DFT results

compound  symmetry  system  functional  remark  result  observed
Ge8SnSi  Cm, No. 8  -  LDA  doubtful: it includes the strain energy of another functional's geometry  energy of mixing from Ge4Si and Ge4Sn in the C2/m structure 8.861 meV/atom  -
WRhNi6  I4/mmm  (100) surface, 3.6 Å film  PBEsol  -  work function 5.03 eV  -
W6CoNi3Al6 intermetallic  P-6, No. 174  -  PBEsol  -  formation energy 0.04 eV/atom  -
distrontium silicide  Pnma, No. 62  (110) facet, 4.3 Å slab  PBEsol  -  mean distance to the nearest neighbour 3.094 Å; distance between the film's outermost nuclei 3.545 Å; shortest distance between two atoms 3.026 Å  -
Sc4ZrPd5  P4/mmm  Mg substituting for Sc (site 2 of 2), 5% Mg  HSE12  doubtful: the cell isn't fully relaxed  density of states within about 0.4 eV of the Fermi level 0.523 states/eV per atom  -
cesium potassium indium fluoride (CsK2InF4)  Cm, No. 8  -  PET-MAD-S 1.6+D3(BJ) (machine-learned potential)  -  volume 22.0 Å³/atom  -
MgMn4O8  C2  S substituting for O (site 4 of 4), 1 in 16  PBEsol  -  substitution energy 2.84 eV  -
Zr2Nb2CN3  R3m, No. 160  (11-20) facet, 7.9 Å slab  r2SCAN  -  mean distance to the nearest neighbour 2.112 Å; distance between the film's outermost nuclei 6.419 Å; shortest distance between two atoms 2.003 Å  -
wadsleyite (dimagnesium silicate)  -  tin atom occupying a magnesium lattice site (Sn_Mg) (site 2 of 3), site fraction 1/16  r2SCAN+rVV10  -  calculated widest gap near the Fermi level 3.117 eV; calculated gap between filled and empty levels 3.117 eV  undoped Mg2SiO4 (forsterite, Pnma): band gap 8.7 eV (300 K, normal-incidence specular reflectance)
ruthenium silver bismuth oxide (RuAgBi2O6)  R3, No. 146  neutral fluorine interstitial defect (F_i), 30 atoms per supercell  r2SCAN+D3(BJ)  -  net spin moment of the cell 8 μB; largest spin moment on one atom 1.603 μB  -
Al25Te2P27  R3m, No. 160  long dopant–dopant distance  r2SCAN  -  shortest distance between the two Te atoms 6.758 Å  -
IrBiSe  P213  (001) surface, 9.4 Å film  r2SCAN+D3(BJ)-ATM  -  electron affinity 4.57 eV  -